First-principles data

crystal & space group & system & theory & remark & result \\
\hline
NH₂- and NH-covered beta-phase Si₃N₄(0001) (6.0 and 6.0 per nm², respectively) & - & surface N atom (bonded to 2 Si, and to Hf of the adsorbate; 1.5 Å below the adsorbate-free surface's top heavy atom) beside the adsorbed product of the step Hf-N-H* + AlCl3 → Hf-N-AlCl2* + HCl (earlier: HfCl4 binds at N-H and loses Cl as HCl, then NH3 replaces the grafted group's Cl with NH2, releasing HCl (three times)), coverage 0.67 per nm² & r2SCAN on r2SCAN+rVV10 geometries & the product may have lower forms & Bader charge of N (ground state) -2.17 e; Bader charge of N (with the core hole, counting its charge) -1.64 e \\
H_fcc/Ru(0001) at θ_H = 1 & - & N atom (in C8H25MoN4; bonded to 2 C and Mo; N-C 1.45 Å, N-Mo 2.02 Å) of reacted Mo(NMe2)4 (turned into C8H25MoN4 (with H from the slab, on Ru)), coverage 0.99 per nm² & r2SCAN on r2SCAN+rVV10 geometries & other products may be lower & Bader charge of N (ground state) -1.19 e; Bader charge of N (with the core hole, counting its charge) -1.16 e; adsorbate's gain of Bader electrons with the core hole (which overstates the charge transfer) 0.75 \\
clean AlN(10-10) slab & - & surface N atom (bonded to H and 3 Al; level with the adsorbate-free surface's top heavy atom) beside reacted EtOH (split into C2H5O (on Al) and H (on N)), coverage 1.08 per nm² & r2SCAN on r2SCAN+rVV10 geometries & other products may be lower & Bader charge of N (ground state) -2.04 e; Bader charge of N (with the core hole, counting its charge) -1.60 e \\
disilicon dinitride oxide (Si₂N₂O) & #36 & point defect Zn(Si), charge -2, atom: N with 2 Si at 1.65 Å and 1 Zn at 1.95 Å, 2.0 Å from the defect & DFT (r2SCAN) & - & Bader charge of N (ground state) -2.20 e; change in the Bader charge of N (from the perfect crystal) 0.13 e \\
clean Rh(111) & - & N atom (in C8H24N4Ta; bonded to 2 C and Ta, and to Rh of the surface; one of 2 alike) of reacted Ta(NMe2)5 (split into C8H24N4Ta (on Rh) and C2H6N (on Rh)), coverage 1.01 per nm² & r2SCAN on r2SCAN+rVV10 geometries & other products may be lower & Bader charge of N (ground state) -1.14 e; Bader charge of N (with the core hole, counting its charge) -1.15 e; adsorbate's gain of Bader electrons with the core hole (which overstates the charge transfer) 0.75; range of the initial-state N 1s shifts over the like atoms (highest less lowest) 0.34 eV \\
amorphous HfO2 between TiN(001) electrodes with 5.2 more O per nm² & - & N atom (bonded to 1 C at 1.32 Å, 2 Ti at 2.05 to 2.10 Å and 1 Hf at 2.28 Å; bonded to the added C; 1.2 Å outside the electrode's outer plane) at interstitial C (in the electrode's outer plane) in a stack & DFT (r2SCAN) & one small model of the interface; the stack has a lower, rebuilt form; includes a wider rearrangement of the stack; atoms move off their sites & Bader charge of N (ground state) -1.47 e \\
cubic boron nitride & - & v(N)–Si(B) center, charge +2, atom: N with 3 B at 1.56 to 1.59 Å and 1 Si at 1.74 Å, 1.7 Å from the defect & DFT (r2SCAN) & the vacancy's electrons may be shared out unevenly & Bader charge of N (ground state) -2.23 e; change in the Bader charge of N (from the perfect crystal) -0.04 e \\
clean W(110) & - & N atom (in C4H12N2Sn; bonded to 2 C and Sn) of reacted Sn(NMe2)4 (split into C4H12N2Sn (on W) and 2 × C2H6N (on W)), coverage 0.88 per nm² & r2SCAN on r2SCAN+rVV10 geometries & other products may be lower; the hole is probably overscreened in this small cell; a charge-transfer final state, so the main line may lie higher & Bader charge of N (with the core hole, counting its charge) -1.17 e; adsorbate's gain of Bader electrons with the core hole (which overstates the charge transfer) 0.79 \\
carborundum (SiC) & #216 & N_C at the ESF on the (111) plane, charge +1 & DFT (r2SCAN) & - & Bader charge of N (on the site nearest the fault plane) -2.38 e; distance from N to its nearest atom (on the site nearest the fault plane) 1.912 Å; Bader charge of N (far from the fault) -2.38 e; distance from N to its nearest atom (far from the fault) 1.91 Å \\
clean RuAl(110) slab & - & N atom (in C2CoNO3; bonded to O and Co, and to Ru of the surface) of reacted Co(CO)3(NO) (split into C2CoNO3 (on Al and Ru) and CO (on Ru)), coverage 1.00 per nm² & r2SCAN on r2SCAN+rVV10 geometries & other products may be lower & Bader charge of N (ground state) 0.01 e; Bader charge of N (with the core hole, counting its charge) -0.41 e; adsorbate's gain of Bader electrons with the core hole (which overstates the charge transfer) 1.04 \\
Si(100)-(2×1):F with F–Si–Si–F dimers & - & N atom (bonded to 2 H and N; donating an H bond to F) of intact adsorbed N2H4, coverage 0.85 per nm² & r2SCAN on r2SCAN+rVV10 geometries & - & Bader charge of N (ground state) -0.76 e; Bader charge of N (with the core hole, counting its charge) -0.90 e; adsorbate's gain of Bader electrons with the core hole (which overstates the charge transfer) 0.22 \\
dipalladium silicide (Pd₂Si) & #189 & migration of the nitrogen interstitial, at the highest saddle for diffusion along [001], N next to 1 Si and 2 Pd, host Si displaced off the lattice sites & DFT (r2SCAN) & - & Bader charge of N -1.48 e; Bader volume of N 10.4 Å³ \\
gaseous 1,3-diisopropyltriazene (Htriaz) & - & N atom (bonded to H, N and C), isolated molecule & r2SCAN on r2SCAN+rVV10 geometries & - & Bader charge of N (ground state) -0.79 e; Bader charge of N (with the core hole, counting its charge) -0.91 e \\
aminated m-HfO₂(001) with 3.8 bridging NH₂/nm² and 3.8 bridging OH/nm² & - & N atom (bonded to 2 H and C, and to Hf of the surface; donating an H bond to O) of intact adsorbed aniline, coverage 0.95 per nm² & r2SCAN on r2SCAN+rVV10 geometries & the surface is metastable, as it has a lower form & Bader charge of N (ground state) -1.33 e; Bader charge of N (with the core hole, counting its charge) -1.31 e; adsorbate's gain of Bader electrons with the core hole (which overstates the charge transfer) 0.16 \\
wurtzite gallium(III) nitride & - & Hᵢ–Ge(Ga) center, charge 0, atom: N with 4 Ga at 1.93 to 1.96 Å, 2.4 Å from the defect & DFT (r2SCAN) & - & Bader charge of N (ground state) -1.61 e; change in the Bader charge of N (from the perfect crystal) 0.00 e \\
bare Mo(110) & - & N atom (bonded to 3 Mo of the surface) of adsorbed atomic N, coverage 0.89 per nm² & r2SCAN on r2SCAN+rVV10 geometries & - & Bader charge of N (ground state) -1.25 e; Bader charge of N (with the core hole, counting its charge) -1.16 e; adsorbate's gain of Bader electrons with the core hole (which overstates the charge transfer) 0.92 \\